PBEsol gives Pt8CuAg intermetallic (P4/m) an E_f of -0.01 eV per atom.
HSE06 predicts that the copper manganese gallium selenide CuMn4GaSe8 (I-4m2) has a DOS within ~0.4 eV of E_F of 0.286 states/eV per atom, a spin polarisation near the Fermi level of 99.14 % and a largest local spin magnetic moment μ_spin of 4.280 μB.
PBEsol predicts that a substitutional silver impurity at the molybdenum site in MAX-phase Mo2GaC (6.25% Ag-doped) has a DOS within ~0.4 eV of E_F of 0.543 states/eV per atom.
PBEsol gives Ca4PtAu intermetallic (C2/c) a softest optical mode frequency at q = 0 (negative if unstable) of 19.47 cm⁻¹.
HSEsol gives the (10-10) face of FeCo3Pd2 intermetallic (P-3m1) (4.5 Å slab) (remark: doubtful: the run may have ended in a false, metastable or unconverged electronic or spin state) an E_vac − E_F of 4.71 eV.
PBEsol gives the (0001) face of Co2Ni3 intermetallic (R-3m) (10.0 Å slab) a DOS within ~0.2 eV of E_F of 1.201 states/eV per atom, a spin polarisation near the Fermi level of -73.49 % and a largest local spin magnetic moment μ_spin of 1.750 μB.
r2SCAN gives InGaB4As6 (Cm) a theoretical energy gap of 0.55 eV.
r2SCAN predicts that the titanium oxide Ti4O (Pmmm) has a DOS within ~0.4 eV of E_F of 0.653 states/eV per atom.
r2SCAN gives a substitutional iron impurity at the ruthenium site in Sc3Ru2Co intermetallic (C2/m) (1/8 substitution) (remark: doubtful: the cells may be in different spin or electronic states, so their differences needn't come from the stated change) an a of 4.507 angstrom, a b of 13.49 angstrom, a lattice parameter c of 3.192 angstrom, an average distance from the impurity site to the 8 nearest atoms of 2.839 angstrom and a volumetric strain based on volume per atom of 1.979 %.
PBEsol+DMFT gives V5RhPt4 intermetallic (P4/mmm) a theoretical energy gap of 0.00 eV.
HSE12 predicts that a (101) film of Au2In intermetallic (approximately 9 Å thick) has a theoretical energy gap of 0.00 eV.
rSCAN predicts that a substitutional germanium impurity at the boron site (site 2 of 4) in B3P2As (Pmm2) (1/12 substitution) has a theoretical maximum gap around the Fermi energy of 0.994 eV and a theoretical ε(lowest unoccupied) − ε(highest occupied) of 0.000 eV.
LDA predicts that a neutral missing gallium atom (5-fold site) in BaIrPtGa2 intermetallic (P4/nmm) (30-atom host supercell, chemical potentials taken from the elemental phases) (remark: doubtful: it includes the strain energy of another functional's geometry) has a formation enthalpy of 3.24 eV.
PBEsol gives the (10-10) face of TaMoFe4 intermetallic (P-3m1) (8.1 Å slab) a surface formation energy of 3.34 J/m2.
r²SCANh predicts that a neutral missing calcium atom in calcium magnesium sulfide CaMg2S3 (Immm) (30-atom supercell) (remark: doubtful: the k-mesh, or the interpolation on it, may be too coarse) has a theoretical maximum gap around the Fermi energy of 4.164 eV, a net μ_spin per cell of 0.250 μB and a largest local spin magnetic moment μ_spin of 0.039 μB.
HSEsol predicts that AuZn5 (P21/m) has a theoretical energy gap of 0.00 eV.
HSE06 predicts that a neutral missing carbon atom in ordered Si3.5Ge2.5C (C2) (56-atom supercell) has a theoretical maximum gap around the Fermi energy of 0.428 eV and a theoretical ε(lowest unoccupied) − ε(highest occupied) of 0.428 eV.
PBEsol predicts that Na3BaSr2AsSb2 (Amm2) has a cell volume per atom of 30.7 Å³ per atom.
SevenNet-0 (machine-learned potential) gives a substitutional indium impurity at the aluminum site (site 2 of 4) in aluminum hafnium zirconium carbide Al4HfZr2C6 (R3m) (1/16 substitution) a ΔE_sub of 2.10 eV.
MN15-L predicts that a neutral hydrogen interstitial in Ti3AuAl2 intermetallic (P4/mmm) (24-atom supercell) has a DOS within ~0.4 eV of E_F of 0.779 states/eV per atom.
HSE06 gives Ru substituting for Pt in Pt2B (P63/mmc) (1 in 16) a DOS within ~0.4 eV of E_F of 0.370 states/eV per atom.
LDA predicts that neutral titanium on the iridium site in TiIr2Ga intermetallic (P4/mmm) (32-atom supercell) has a DOS within ~0.4 eV of E_F of 0.564 states/eV per atom.
PBEsol predicts that Ge2SnTe4(110) surface (C2/m) (11.6 Å slab) has a surface formation energy of 0.28 J/m2.
MS1 predicts that the (100) face of strontium palladium phosphide SrPdP (I41md) (10.5 Å slab) (remark: doubtful: it includes the strain energy of another functional's geometry) has a surface formation energy of 1.01 J/m2.